First-principles data

LDA gives Cu2Mg4Zn (space group #166) a N(E) within ~0.2 eV of E_F of 0.298 states/eV per atom.
HSE03 predicts that the (100) surface of SrRuRhP2 (space group I-4m2) (3.9 Å film) has an E_vac − E_F of 4.5 eV.
r2SCAN predicts that Al2Ba2Zn (space group #71) (remark: doubtful: it includes the strain energy of another functional's geometry) has a heat of formation of -0.2 eV atom⁻¹.
r2SCAN+rVV10 predicts that Bi on the Sn site in HgSn2Sr4 (space group #166) (substituted fraction x = 1/8) has a largest atomic spin magnetic moment of 0.045 μ_B.
r2SCAN gives Fe on the Ge site in Ba2GeSe4 (space group #11) (substituted fraction x = 1/4) a substitutional energy of 0.6 eV.
HSE06 predicts that a thin film exposing the (001) face of Co2Ni (approximately 10 Å thick, {100} in cubic notation, with ruthenium replacing the outermost cobalt) (remark: doubtful) has a N(E) within ~0.2 eV of E_F of 0.228 states/eV per atom and a spin polarization near the Fermi level of -27.23 %.
HSE06 predicts that Mn on the Ti site (site 2 of 3) in Ga2N2TaTi3 (space group #156) (substituted fraction x = 1/12) has a N(E) within ~0.4 eV of E_F of 0.314 states/eV per atom, a spin polarization near the Fermi level of -8.70 %, a net spin magnetic moment per cell of 2.997 μ_B and a largest atomic spin magnetic moment of 3.916 μ_B.
MACE-MPA-0 (machine-learned potential) predicts that Ca2Ni (space group #62) has an incompressibility of 27 GPa.